Simulation summary

- Ag<sub>3</sub>LiI<sub>4</sub> (#121), neutral native I interstitial, 32-atom supercell, referenced to the pure elements: vdW-DF3-opt1 (remark: doubtful: it includes the strain energy of another functional's geometry) formation enthalpy 0.52 eV
- ScLa<sub>2</sub>Ge<sub>2</sub> (#127), neutral native La interstitial, 30-atom supercell, referenced to the pure elements: GGA-PBEsol formation enthalpy 2.74 eV
- CdZn3S3Se (P3m1), neutral Cd vacancy, 32-atom cell, from the pure elements: HSE (remark: doubtful: it includes the strain energy of another functional's geometry) formation enthalpy 4.50 eV
- PdIrRu (#156), neutral missing Pd atom (site 1 of 2), 54-atom supercell, referenced to the pure elements: GGA-PBEsol formation enthalpy 1.42 eV
- Ga<sub>7</sub>P<sub>3</sub>As<sub>2</sub>Sb<sub>2</sub> (#8), neutral missing P atom (site 3 of 3), 42-atom supercell, referenced to the pure elements: GGA-PBEsol (remark: doubtful) formation enthalpy 3.06 eV
- MnFe2PtNi2 (P4mm), neutral Fe-on-Mn antisite, 54-atom cell, from the pure elements: MACE-MPA-0 (machine-learned potential) (remark: not the ground state) formation enthalpy 0.04 eV
- GaZr<sub>2</sub>Sb<sub>3</sub> (#115), neutral Ga-on-Zr antisite, 24-atom supercell, referenced to the pure elements: optB88-vdW (remark: doubtful: it includes the strain energy of another functional's geometry) formation enthalpy 3.19 eV
- TiCrCo2 (P4/mmm), neutral Cr vacancy, 32-atom cell, from the pure elements: r²SCAN (remark: doubtful) formation enthalpy 3.08 eV
- AlGa<sub>2</sub>N<sub>3</sub> (#157), neutral missing Ga atom (site 2 of 2), 36-atom supercell, referenced to the pure elements: r²SCAN+D3(BJ)-ATM (remark: doubtful: it includes the strain energy of another functional's geometry) formation enthalpy 7.59 eV
- NiPt<sub>3</sub>Co<sub>2</sub> (#147), neutral missing Ni atom, 36-atom supercell, referenced to the pure elements: HSE (remark: doubtful: it includes the strain energy of another functional's geometry) formation enthalpy 1.32 eV
- Zn<sub>3</sub>Zr<sub>12</sub>Hf (#123), neutral Zr-on-Zn antisite (site 1 of 2), 32-atom supercell, referenced to the pure elements: r²SCAN formation enthalpy 1.52 eV
- NpH<sub>3</sub> (neptunium trihydride) (#164), neutral missing H atom (site 1 of 3), 48-site supercell, μ_H at the H-rich limit: r²SCAN (remark: doubtful: it includes the strain energy of another functional's geometry) formation enthalpy 0.47 eV
- Al<sub>2</sub>Ga<sub>2</sub>P<sub>3</sub>As (#6), neutral missing As atom, 32-atom supercell, referenced to the pure elements: GGA-PBEsol formation enthalpy 3.34 eV
- MoNb<sub>7</sub> (#123), neutral Mo-on-Nb antisite (site 2 of 4), 32-site supercell, μ_Nb at the Nb-rich limit: r²SCAN+SOC (remark: doubtful: it includes the strain energy of another functional's geometry) formation enthalpy 0.06 eV
- Co3Ni3Cu (P63/m), neutral Ni-on-Cu antisite, 28-atom cell, from the pure elements: SevenNet-l3i5 (machine-learned potential) formation enthalpy -0.25 eV
- TaTi<sub>3</sub>N (#221), neutral missing Ti atom, 40-atom supercell, referenced to the pure elements: HSE (remark: doubtful: it includes the strain energy of another functional's geometry) formation enthalpy 5.08 eV
- RuNb<sub>7</sub> (#139), neutral missing Ru atom, 32-site supercell, μ_Nb at the Nb-rich limit: HSE (remark: doubtful: it includes the strain energy of another functional's geometry) formation enthalpy 3.32 eV
- Mo<sub>2</sub>WTaN<sub>4</sub> (#5), neutral Ta-on-Mo antisite (site 2 of 2), 24-atom supercell, referenced to the pure elements: r²SCAN formation enthalpy -1.92 eV
- Sn<sub>7</sub>Ge<sub>5</sub>Si<sub>4</sub> (#1), neutral missing Si atom (next to 1 Si and 3 Sn), 32-atom supercell, referenced to the pure elements: HSE (remark: doubtful: it includes the strain energy of another functional's geometry) formation enthalpy 1.37 eV
- Rh<sub>5</sub>RuY<sub>6</sub> (#65), neutral Y-on-Rh antisite (site 1 of 3), 36-atom supercell, referenced to the pure elements: HSE (remark: doubtful: it includes the strain energy of another functional's geometry) formation enthalpy 3.58 eV
- BaSi2 (P4332), neutral Si interstitial, 24-atom cell, Si-rich: rev-vdW-DF2 (remark: doubtful: it includes the strain energy of another functional's geometry) formation enthalpy 2.47 eV
- Ga2PSb (P1), neutral H interstitial, 32-atom cell, from the pure elements: GGA-PBEsol formation enthalpy 1.46 eV
- Cr<sub>2</sub>NbHf<sub>2</sub>C<sub>5</sub> (#160), neutral missing Nb atom, 40-atom supercell, referenced to the pure elements: SevenNet-l3i5 (machine-learned potential) formation enthalpy 5.44 eV
- Hf<sub>5</sub>Sb<sub>3</sub> (#69), neutral missing Sb atom (10-fold site), 32-site supercell, μ_Hf at the Hf-rich limit: HSE (remark: doubtful: it includes the strain energy of another functional's geometry) formation enthalpy 3.75 eV